crystal  space group  system  theory  remark  result
4L-WSe2 with an AbA–BcB–CaC–AbA stacking sequence  -  sites lettered from the bottom, anions in capitals  r2SCAN+rVV10  -  in-plane lattice parameter a constrained to the monolayer value 3.303 Å; electrostatic potential step Δφ across the slab (vacuum above minus below) -143.6 mV; P_2D (out of plane, positive upward) -1.271 pC/m
substitutional I at a site 5.2 Å below the Rh(110) surface  -  -  rev-vdW-DF2  -  height of I relative to the top atomic plane of the clean surface -5.15 Å; Δr(I) relative to the lattice site 0.08 Å; shortest d(I–Rh) 2.69 Å; Bader net atomic charge Q(I) 0.37 e; Δr_max (host atoms) 0.13 Å
Si dangling bond back-bonded to two Si and one O near the interface of the HfO2/SiO2/Si(001) stack  -  0.6 Å into the Si from interface 1, the upper (001) face of Si against SiO2, total charge 0, reaction: Si• + NH3 → Si-NH2 + H  LC-ωPBE  one path at one site in one model; the bonds that change differ from those named; the released atom ends up bonded, not free; may include a change elsewhere in the stack; not checked against measurements  ΔE_TS vs. DB⁰ + NH3(g) 0.81 eV
disilicon dinitride oxide  #36  lead substitutional on silicon (PbSi)  DD-RSH-CAM  -  nearest-neighbour Pb–O distance, charge state +4 2.11 Å; off-centre displacement of the Pb atom at charge +4 2.69 Å; nearest-neighbour Pb–O distance, charge state +1 1.95 Å; off-centre displacement of the Pb atom at charge +1 0.39 Å; nearest-neighbour Pb–O distance, charge state 0 1.96 Å; off-centre displacement of the Pb atom at charge 0 0.18 Å